Computed values

* tetragonal Hf0.5Zr0.5O2:Ge (P42/nmc, Ge at 6.25% of cations), epitaxial constraint: polar phase (111), biaxial strain -2%, orientation of lowest energy for this phase, 1 SQS, Hf15Zr15Ge2O64: r²SCAN+rVV10 (remark: this method missed its lab check; the tetragonal cell is distorted, and is tetragonal only on average) mean strain-clamped static permittivity, electronic plus ionic 31.8, clamped out-of-plane static dielectric constant, with the fourfold axis tilted about 55° from the normal 34.8, lowest eigenvalue of the clamped static dielectric tensor 18.6, middle principal static relative permittivity at fixed strain 34.2, highest principal static k value at fixed strain 42.6
* rutile-type TiO2, (111) thin film under 25% of the strain needed to match the WO2 lattice, space group C2/c, parent rutile axes a ≤ b, single-domain state at 0 K, strain held fixed: DFT (PBEsol) (remark: the same calculation in r2SCAN+rVV10 missed its lab check; undoped rutile TiO2 comes out much too soft) isotropic average of the static dielectric tensor 285, static out-of-plane permittivity 331, a-axis static dielectric constant 177, static permittivity in the b direction 177, εc(0) 500
* P21/c monoclinic phase of ZrO2 with La dopants on 6.25% of cation sites and Mo co-dopants on 3.12%, zero stress, one Zr29La2MoO64 special quasirandom structure (SQS): DFT (PBEsol) mean strain-clamped static permittivity, electronic plus ionic 22.4, lowest eigenvalue of the clamped static dielectric tensor 17.9, middle principal static relative permittivity at fixed strain 23.4, highest principal static k value at fixed strain 26.0
* P42/nmc ZrO2 in which cerium atoms grouped on neighbouring sites replace 12.5% of the host cations, variable-cell relaxation to zero stress, Zr28Ce4O64 supercell: DFT-LDA (remark: the same calculation in r2SCAN+rVV10 missed its lab check) mean strain-clamped static permittivity, electronic plus ionic 40.1, lowest eigenvalue of the clamped static dielectric tensor 22.2, middle principal static relative permittivity at fixed strain 48.7, highest principal static k value at fixed strain 49.4
* tetragonal (P42/nmc) ZrO2 with Gd on 18.8% of the cation sites and compensating vacancies on 4.69% of the O sites, stress-free, one quasi-random Zr26Gd6O61 cell: DFT (PBEsol) (remark: the same calculation in r2SCAN+rVV10 missed its lab check; the tetragonal cell is distorted, and is tetragonal only on average; nearer to cubic than to tetragonal) mean strain-clamped static permittivity, electronic plus ionic 36.9, lowest eigenvalue of the clamped static dielectric tensor 34.4, middle principal static relative permittivity at fixed strain 37.0, highest principal static k value at fixed strain 39.4
* monoclinic (P21/c) HfO2 with Ti on 6.25% of the cation sites, stress-free, one quasi-random Hf30Ti2O64 cell: DFT (PBEsol) mean strain-clamped static permittivity, electronic plus ionic 19.4, lowest eigenvalue of the clamped static dielectric tensor 15.6, middle principal static relative permittivity at fixed strain 20.1, highest principal static k value at fixed strain 22.6
* Hf0.25Zr0.75O2 with the monoclinic P21/c structure, Y acceptors on 12.5% of the cation sublattice, O-site vacancies (3.12%) providing charge compensation, zero stress, one Zr21Hf7Y4O62 special quasirandom structure (SQS): HSE06 hybrid DFT mean strain-clamped static permittivity, electronic plus ionic 18.4, lowest eigenvalue of the clamped static dielectric tensor 16.1, middle principal static relative permittivity at fixed strain 18.8, highest principal static k value at fixed strain 20.3
* polar Pca2₁ phase of Hf0.5Zr0.5O2 with 6.25 cat.% Mg and compensating vacancies on 3.12% of O sites, (001) layer biaxially strained by 0%, one Hf15Zr15Mg2O62 quasirandom cell, no configurational averaging: DFT (PBEsol) (remark: not checked against measurements) mean strain-clamped static permittivity, electronic plus ionic 24.5, through-thickness static dielectric constant at fixed strain 26.9, one third of the trace of the optical dielectric tensor 5.16, κ along the long axis a (static, fixed strain) 20.9, low-frequency dielectric constant along [010], clamped cell 25.5, static dielectric constant along the polar c axis at fixed strain 26.9